{"compound": "C₇H₅Br₂NO₂", "space_group": "P1̄, triclinic", "method": "r²SCAN+D3(BJ)", "calculated energy gap [eV]": 2.89}
{"compound": "Ta3Ni", "space_group": "Pm-3n", "system": "on the lattice of Ta3Pd", "method": "PBEsol", "density of states within about 0.2 eV of the Fermi energy [states/eV per atom]": 1.031, "GH [GPa]": 87.94, "Hill Young's modulus EH [GPa]": 225.2, "single-crystal elastic constant C11 [GPa]": 354.7, "single-crystal elastic constant C12 [GPa]": 79.04, "single-crystal elastic constant C44 [GPa]": 64.58}
{"compound": "Pb₅GeO₈", "space_group": "P1̄, triclinic", "system": "using the SnPb₅O₈ cell parameters", "method": "r²SCAN+rVV10", "strong-absorption edge at α = 10 × 10⁴ cm⁻¹ [eV]": 2.861, "reflectance R at λ = 589 nm [%]": 19.49, "real refractive index (589 nm)": 2.581, "k at 589 nm": 0.000, "real refractive index (193 nm)": 1.663, "k at 193 nm": 1.472}
{"compound": "CSe₂", "space_group": "P4₂/mnm, tetragonal", "method": "r²SCAN+D3(BJ)", "V/N [A^3/atom]": 30.7}
{"compound": "Cu₂HgGeTe₄", "space_group": "C2, monoclinic", "method": "LDA", "remark": "doubtful: it includes the strain energy of another functional's geometry", "energy relative to the I4̄2m ordering [meV per atom]": 10.32}
{"compound": "C₄H₆Cl₁₀Si₄", "space_group": "P1̄, triclinic", "system": "at 8 GPa", "method": "r²SCAN+rVV10", "electron effective mass m* [mₑ]": 0.96}
{"compound": "CoPt2Ge4", "space_group": "C2/m", "method": "LDA", "density of states within about 0.2 eV of the Fermi energy [states/eV per atom]": 0.347}
{"compound": "ordered LaCuAs₀.₇₅P₀.₂₅", "space_group": "Imm2, orthorhombic", "method": "r²SCAN", "calculated energy gap [eV]": 0.00}